DFT results

| Crystal | Space group | Theory | Result |
|---|---|---|---|
| Cs2Ga2O(BO3)2 | P21/c | r2SCAN | me* (15° from [100]) 0.45 m0; electron effective mass along the b axis 0.48 m0; me* at 15° from the ab-plane normal 0.50 m0 |
| C18H13NO | C2/c | r2SCAN+rVV10 shifted to the HSE06 gap | E_onset (direct absorption, α = 1/μm) 3.38 eV; theoretical absorption onset energy minus bandgap 0.06 eV; E_onset (direct absorption, α = 10/μm) 3.73 eV; α_dir(589 nm) 0.00 per μm; theoretical maximum power conversion efficiency of a 0.5 μm thick solar cell from direct absorption 1.8 % |
| SnCs2IBr5 | I4mm | r2SCAN+rVV10 | energy separation between the two highest valence bands 0.00 eV |
| RhPt2MgO6 | Cmmm | HSE06 | theoretical band gap 0.18 eV |
| La2Sb2O7 | P1 | r2SCAN | hull distance 76 meV atom⁻¹; cohesive energy 5.53 eV atom⁻¹; mass per unit volume 6.33 g/cc; energy of formation including the spin-orbit interaction -2.536 eV atom⁻¹ |
| GaNi5As2 | Immm | r2SCAN | ρλ along the worst axis 16.5 ×10⁻¹⁶ Ω m² |
| MnRaO2 | P3_121 | r2SCAN+U | me* 0.52 m0 |
| Ag2GaAlSe4 | I-4 | GW (G0W0@r2SCAN) | theoretical band gap 2.04 eV |